DFT results

GaScO$_3$ (C2/c)
functional: DFT (LDA)
electron band mass: 0.45 m_e

GeSe, nanosheet
functional: r²SCAN+rVV10
electron band mass: 0.18 m_e